Calculated properties

Ag(111)/ZrNCl monolayer junction
functional: r2SCAN+rVV10
rigid work of separation: 0.385 J/m²
interfacial spacing: 3.04 Å
work function Φ of the contact: 4.56 eV
ΔE$_{vac}$ on adding the sheet: 0.161 eV

cubic YPd$_3$(111) on hexagonal WSe$_2$(0001)
functional: r2SCAN+rVV10
remark: this method failed a lab check: work of separation
work of separation W$_{sep}$: 1.12 J/m²

Ti$_4$CN$_3$ (space group R-3m)
functional: DFT-r2SCAN
rigidity modulus: 206 GPa
Young's modulus: 499 GPa

film of orthorhombic YSi(111) on cubic SrZrO$_3$(110), coincidence cell 3
functional: r2SCAN+rVV10 with HSE06 band edges
remark: this method failed a lab check: a barrier's change between two metals on one substrate
Schottky barrier height for electrons: 0.501 eV
Schottky barrier height for holes: 4.35 eV

hexagonal AlN(10-10) on cubic NaH(100)
functional: r2SCAN+rVV10
work of separation W$_{sep}$: 1.28 J/m²
shortest interfacial contact distance: 1.71 Å
dipole potential step across the interface: 3.11 eV

rhombohedral GeTe(11-20) on cubic Y$_2$O$_3$(110)
functional: r2SCAN+rVV10
work of separation W$_{sep}$: 0.795 J/m²
shortest interfacial contact distance: 1.84 Å
dipole potential step across the interface: 1.96 eV

film of cubic Ir(111) on hexagonal MoTe$_2$(0001)
functional: r2SCAN+rVV10 with HSE06 band edges
remark: this method failed a lab check: a barrier's change between two metals on one substrate
Schottky barrier height for electrons: 0.444 eV
Schottky barrier height for holes: 0.765 eV

Pt(111) in contact with KCl(001) (rock salt type)
functional: r2SCAN+rVV10 with HSE06 band edges
Schottky barrier height for electrons: 3.74 eV

CaWO$_4$ (calcium tungstate) (space group I4$_1$/a)
functional: G0W0 with spin-orbit coupling
calculated band gap: 6.5 eV

Sb2Te3 on MoS2
functional: r2SCAN+rVV10 with HSE06 band edges
remark: this method failed a lab check: barrier for holes
valence band discontinuity ΔE$_v$ (positive if higher in MoS$_2$): -0.976 eV

2D heterostructure GeBi$_2$Te$_4$/CdI$_2$
functional: HSE06 with r2SCAN's spin-orbit shift
calculated bandgap of CdI$_2$: 3.12 eV

Fm-3m Li2S(110) on R-3m SrZrN2(10-14)
functional: r2SCAN+rVV10 with HSE06 band edges
valence band discontinuity ΔE$_v$ (positive if higher in Li$_2$S): -1.78 eV
conduction band discontinuity ΔE$_c$ (positive if higher in Li$_2$S): 1.40 eV

rhombohedral Ba$_3$P$_2$O$_8$(0001) on rhombohedral Ba$_3$As$_2$O$_8$(0001)
functional: r2SCAN+rVV10
work of separation W$_{sep}$: 1.24 J/m²
shortest interfacial contact distance: 2.82 Å
dipole potential step across the interface: -0.0707 eV

CaZn$_2$As$_2$ (space group P-3m1)
functional: HSE06 with spin-orbit coupling where it matters, averaged at 300 K, over all directions
⟨m$_h$*⟩ (HSE06): 0.33 m_0

Fmmm Rb2P3(001) on P42/mnm SnO2(110)
functional: r2SCAN+rVV10
work of separation W$_{sep}$: 0.749 J/m²
shortest interfacial contact distance: 2.73 Å
dipole potential step across the interface: -4.38 eV

junction between CdSe and HgCdSe (Hg fraction 0.4375), pseudomorphic on Zn$_{0.125}$Cd$_{0.875}$Se(001)
functional: HSE06+SOC
conduction band discontinuity ΔE$_c$ (positive if higher in Hg$_{0.4375}$Cd$_{0.5625}$Se): -0.526 eV
valence band discontinuity ΔE$_v$ (positive if higher in CdSe): -0.257 eV
calculated bandgap of CdSe: 1.37 eV
calculated bandgap of Hg$_{0.4375}$Cd$_{0.5625}$Se: 0.591 eV

orthorhombic TlAgTe(001) on monoclinic Nb$_2$O$_5$(100)
functional: r2SCAN+rVV10
work of separation W$_{sep}$: 0.485 J/m²
shortest interfacial contact distance: 2.40 Å
dipole potential step across the interface: -0.323 eV

film of Cr$_3$Ta on ZrO$_2$
functional: r2SCAN with HSE06 band edges
remark: a learned potential made the glass; doubtful
Schottky barrier height for holes: 3.87 eV

Mo(110) on Zr-ended Zr2SnC(0001) (211 MAX structure)
functional: r2SCAN+rVV10
work of separation W$_{sep}$: 4.39 J/m²
work of adhesion (lesser of the work of separation and twice the metal surface energy): 4.39 J/m²
equilibrium wetting angle θ$_{eq}$: 72.4 deg
interfacial separation: 2.55 Å

tetragonal Pa(101) on orthorhombic SrCaSi(001)
functional: r2SCAN+rVV10
remark: this method failed a lab check: work of separation
work of separation W$_{sep}$: 1.53 J/m²

SiGe(001)/Rh$_2$Si interface
functional: DFT-r2SCAN
specific interface energy γ$_i$: 0.490 J/m²

Ba$_3$MgTaNbO$_9$ (space group P3m1)
functional: DFT-r2SCAN
calculated minimum vertical gap between the valence and conduction bands: 3.72 eV

two-layer MoCl$_3$
functional: r2SCAN+rVV10
remark: this method failed a lab check: normal stiffness
layer-breathing force constant per unit area (K$_z$): 49.6 GPa/nm

R-3m LiRhO2(0001) on I-42d CuInS2(101)
functional: r2SCAN+rVV10
work of separation W$_{sep}$: 0.432 J/m²
shortest interfacial contact distance: 2.42 Å
dipole potential step across the interface: -2.14 eV